Simulation summary

perovskite SrZrO3 with 1 In for Zr and 1 F for O in 8 formula units, lowest arrangement found, stress-free, space group P1, pseudocubic axes a ≤ b ≤ c, single domain at 0 K and fixed strain by DFT (PBEsol) (remark: the same calculation in r2SCAN+rVV10 missed its lab check; the cell is polar, so this may be a frozen ferroelectric's response) => mean static permittivity 31.7, static permittivity along a 29.4, static permittivity along b 29.8, static permittivity along c 35.9
Cu self-diffusion along the coincidence interface of Cu(111) with O-terminated α-Al2O3(0001), surface cell ratio 13:4, misorientation 13.9°, ε1 = -4.2% and ε2 = -4.2% in Al2O3 by DFT (PBEsol) (remark: the same calculation in r2SCAN missed its lab check; an idealized interface; may depend on the cell's width; not relaxed in its magnetic state) => migration barrier of the Cu vacancy (along [-101]) 0.64 eV, migration barrier of the Cu vacancy (along [1-21]) 0.64 eV
hydroxylated α-cristobalite SiO2(101) (single silanols, 4.9 OH/nm²), O atom (in CH5O3Si; bonded to 2 O) of the adsorbed product of the step O-SiH2Me* + O3 → O-SiHMe(OOOH)* (earlier: SiH3Me binds at O-H and loses H as H2), adsorption density 0.61 nm⁻² by r2SCAN ΔSCF on r2SCAN+rVV10 geometries (remark: not checked against measurements; the product may have lower forms) => initial-state part of the O 1s shift (relative to O bonded to 2 O in gaseous O3) -4.58 eV
amorphous In-Ga-Zn oxide (In:Ga:Zn = 1:2:1), hydroxyl's O at interstitial H (charge +1) by r2SCAN with half a core hole (remark: such values missed their lab check; a learned potential made the glass; some sites include a lasting rearrangement of the glass) => onset of the O K-edge absorption (where the cross-section reaches 0.25 Mb, with 1 eV broadening, calibrated to ZnO's measured peak, mean over 32 sites) 534.03 eV, onset of the O K-edge absorption (where the cross-section reaches 0.25 Mb, with 1 eV broadening, calibrated to ZnO's measured peak, lowest of 32 sites) 533.11 eV, onset of the O K-edge absorption (where the cross-section reaches 0.25 Mb, with 1 eV broadening, calibrated to ZnO's measured peak, highest of 32 sites) 534.84 eV, scatter (1σ) of the onset of the O K-edge absorption (over 32 sites) 0.53 eV, onset of the O K-edge absorption (where the cross-section reaches 0.25 Mb, with 1 eV broadening, calibrated to ZnO's measured peak, mean over the 8 sites where it's bonded to 2 Ga) 534.53 eV, onset of the O K-edge absorption (where the cross-section reaches 0.25 Mb, with 1 eV broadening, calibrated to ZnO's measured peak, mean over the 5 sites where it's bonded to 1 Ga and 1 Zn) 534.22 eV
gas-phase protolysis Nb((CH3)3CN)(N(CH3)2)3 + HI → Nb((CH3)3CN)(N(CH3)2)2I + HN(CH3)2 by PBE0-D3(BJ)//ωB97X-D3(BJ) (remark: the same calculation in ωB97M-V missed its lab check on transition metals' reaction enthalpies) => reaction enthalpy at 298 K -104.9 kJ/mol
amorphous phase of In-Ga-Zn-O with 1:1:2 cation stoichiometry, O atom (bonded to 2 In and 2 Zn; 2.87 Å from the defect) at an O vacancy (charge +2; the missing O was bonded to 4 In; nearest metals In at 2.3 Å, In at 2.4 Å, In at 2.4 Å, Zn at 2.8 Å and In at 3.3 Å) by r2SCAN meta-GGA (remark: not checked against measurements; a learned potential made the glass; includes a lasting rearrangement of the glass; without the cell's charged background, about 0.2 eV higher per unit of positive charge; with the core hole its sign may differ) => initial-state O 1s binding-energy shift (relative to its element's mean in the defect-free film) 0.30 eV, initial-state O 1s binding-energy shift (relative to the same atom without the defect) -0.19 eV
amorphous Ga-Zn-O with Ga:Zn = 2:1, Ga atom (bonded to 4 O at 1.82 to 1.86 Å) (the 3rd highest in coupling of 4 such), defect-free quenched configuration #8 by r2SCAN with semicore states (remark: such values missed their lab check; a learned potential made the glass; the sign means little, as η is near 1) => quadrupole coupling C_Q of ⁷¹Ga 12.5 MHz
perovskite SrHfO3 with 2 Bi substituting for Sr and 1 Sr vacancy per 8 formula units, most stable configuration found, stress-free, Pm symmetry, pseudocubic setting (a ≤ b ≤ c) by PBEsol on r2SCAN+rVV10 geometries (remark: not checked against measurements) => mean Born effective charge of Sr along a 2.53 e, mean Born effective charge of Sr along b 2.58 e, mean Born effective charge of Sr along c 2.61 e, mean Born effective charge of Bi along a 5.03 e, mean Born effective charge of Bi along b 3.43 e, mean Born effective charge of Bi along c 4.30 e
(001)-oriented polar orthorhombic Hf0.5Zr0.5O2 (space group Pca2_1) between short-circuited (111)-oriented tungsten electrodes, single-domain cation-ordered film of 8 cation layers, sharp interfaces, bcc W electrodes strained to the film lattice, P relative to cubic fluorite by RPBE on r2SCAN+rVV10 geometries (remark: not checked against measurements; the electrode is strained by up to 6.7%) => out-of-plane electric field in the film (negative if it opposes the polarization) 5.1 MV/cm
clean Ir(111), ordered monolayer of the phosphonic acid C12H11O3P (R-PO(OH)2 → RPO3H* + ½ H2, R = biphenyl-4-yl), grafting density 3.93 molecules/nm², 2 per simulation cell by optB88-vdW on rev-vdW-DF2 geometries (remark: not checked against measurements; noisy by about 0.05 eV) => work function of the uncoated surface 5.78 eV
a free-standing (011) film of 7 cation layers cut from non-polar orthorhombic (Pbcn) ZrO2, indexed on a 5.0 × 5.6 × 5.2 Å cell, bare by PBEsol on r2SCAN+rVV10 geometries (remark: not checked against measurements; the Pbcn crystal isn't quite a minimum; it may have no barrier to the lower form; only metastable) => surface energy (mean of both faces) 1.5 J/m2
amorphous phase of In-Ga-Zn-O with 2:1:3 cation stoichiometry, Zn atom (bonded to 4 O; 2.84 Å from the defect) at interstitial H (charge -1; as H on metal; nearest metals Zn at 1.7 Å, In at 1.8 Å, Zn at 2.7 Å, Zn at 2.8 Å and Zn at 3.0 Å) by HSE06 on r2SCAN geometries (remark: such values missed their lab check; a learned potential made the glass; usually not the lowest form at this charge; includes a lasting rearrangement of the glass) => quadrupole coupling C_Q of ⁶⁷Zn 24.7 MHz
N_O in a-InGaZnO4 (cooling rate 270 K/ps), O site originally coordinated by two Ga (1.87, 1.92 Å), In (2.18 Å) and Zn (2.22 Å), E_F at the CBM, referenced to ½N2 and ½O2 by HISS (remark: a learned potential made the glass; not checked against measurements, and a related check on crystals missed; one site in one model; may include the glass's own relaxation) => formation energy (charge +1) 5.59 eV
amorphous Ga-Zn-O with Ga:Zn = 5:1, Ga atom (bonded to 5 O at 1.89 to 1.99 Å), defect-free quenched configuration #4 by r2SCAN with semicore states (remark: such values missed their lab check; a learned potential made the glass) => quadrupole coupling C_Q of ⁷¹Ga 9.3 MHz
amorphous Ta4N5 with one added Bi atom, atom relaxed after insertion at the largest voids, unweighted mean over sites by PBEsol on r2SCAN geometries (remark: not checked against measurements; a learned potential made the glass; an estimate, as the glass settled further at some sites) => solution energy (against bulk Bi) 1.80 eV
pseudomorphic Al0.25Ga0.75N/GaN(0001), Ga atom (bonded to 3 N at 1.95 to 2.00 Å; 1.9 Å from the defect's centre; 4.1 Å into the GaN from the interface at the N face (000-1) of GaN) at an N vacancy (charge 0; spin moment 1 μB; 3.6 Å into the GaN from the interface at the N face (000-1) of GaN) in a stack by PBEsol ΔSCF on HSE06 geometries (remark: atoms' shifts narrowly missed their lab check; one small model of the interface; the alloy is an ordered stand-in; includes a move of the unpaired electrons, which photoemission may not show) => final-state (screening) part of the Ga 2p shift (relative to the same atom without the defect) -0.58 eV